{"compound": "fluorinated wurtzite ZnO(10-10), with 11.9 F per nm²", "system": "C atom (in CHO2; bonded to H and 2 O) of reacted HCOOH (split into CHO2 (on Zn) and H (on O)), coverage 0.75 per nm²", "method": "PBEsol ΔSCF on r²SCAN+rVV10 geometries", "remark": "not checked against measurements; the surface is metastable, as it has a lower form; other products may be lower; less sure, as electrons probably drifted into a level that the hole pulls down", "core-level C 1s binding-energy shift (relative to C bonded to H and 2 O in gaseous HCOOH) [eV]": -0.69}
{"compound": "baddeleyite (ZrO2)", "system": "complex of F substituting for O and interstitial H, charge 0, at a 3-fold site of O, C1 symmetry, local vibrational mode: the 2nd highest of 3", "method": "r2SCAN", "isotope shift of the harmonic wavenumber (D in place of the defect's H) [cm-1]": -374.6, "harmonic H/D wavenumber ratio (D in place of the defect's H)": 1.393}
{"compound": "amorphous InGaZnO4 (cooled at 270 K/ps)", "system": "In atom (bonded to 6 O; 3.54 Å from the defect) at interstitial H (charge -1; as H on metal; nearest metals Ga at 1.7 Å, Zn at 1.8 Å, Zn at 2.6 Å, In at 3.0 Å and Ga at 3.1 Å)", "method": "r2SCAN", "remark": "such values missed their lab check, which had only other elements; a learned potential made the glass; usually not the lowest form at this charge", "quadrupole coupling C_Q of ¹¹⁵In [MHz]": -230, "field-gradient asymmetry η": 0.43}
{"compound": "unsupported 8-cation-layer (011) slab cleaved from ferroelectric o-Hf0.5Zr0.5O2 (Pca21)", "system": "polar axis c, Hf and Zr in alternate planes, 1×2 cell, with 1 × (OH⁻ added on the positive face and H⁺ added on the negative face) per 75 Å² cell", "method": "r²SCAN+rVV10", "remark": "not checked against measurements; sensitive to the arrangement of H; the k-mesh can miss a band edge", "ionisation energy (polarization's positive face) [eV]": 5.99, "ionisation energy (polarization's negative face) [eV]": 6.63, "electron affinity (polarization's positive face) [eV]": 2.43, "electron affinity (polarization's negative face) [eV]": 3.07, "calculated band gap (counting any surface states) [eV]": 3.56}